First-principles data

Compound & Case & Functional & Remark & Lowest-formation-energy charge state with the Fermi level at the valence band edge of 4H-SiC [e] & Stable defect charge in the n-type limit (E$_{F}$ = E$_{CBM}$) of 4H-SiC [e] \\
\hline
a C dangling bond (backed by three Si) with added SH near the interface of Al2O3 on 4H-SiC(0001) & 1.1 Å into the 4H-SiC from interface 2, the C face, (000-1), of 4H-SiC against Al2O3 & HSE06 & one site in one model; shallow levels aren't counted; a lower structure may be missing; the passivant also bonds to other atoms; the passivant doesn't stay bonded at the defect; the defect moves or rebonds away from this site; a nearby site is lower; a lower state of another sort isn't counted; its depth differs with its charge & 0.00 & -2 \\
O on C's site near the interface of nitrided SiO2 on the polar faces of 4H-SiC & depth 0.9 Å into 4H-SiC measured from interface 1, the (0001) Si face of 4H-SiC facing nitrided SiO$_{2}$ & HSE06 & one site in one model; shallow levels aren't counted & 2 & 0.00 \\